Computed values

At the HLE17 level, SnNaH (P2₁/m) shows an average electron effective mass of 0.10 mₑ. According to r2SCAN, AgYBaSTe₂ (Cmcm) has an average electron effective mass of 0.48 mₑ. At the r2SCAN level, ordered Cd₀.₈₇₅Hg₀.₁₂₅Se (P3m1) shows an average electron effective mass of 0.08 mₑ. According to PBEsol, Cs2Ba2AsSb (P4mm) has an average electron effective mass of 0.27 mₑ. At the PBEsol level, InRbGeBr₆ (P312) shows an average electron effective mass of 0.76 mₑ. At the BEEF-vdW level, Bi₂Ag₂O₂SSe (P4mm) shows an average electron effective mass of 0.21 mₑ. According to r2SCAN, Cd4SbAsBr2 (I-4) has an average electron effective mass of 0.11 mₑ. At the HLE16 level, Zn₂Cd₂Be₃Se₇ (R3m) shows an average electron effective mass of 0.25 mₑ.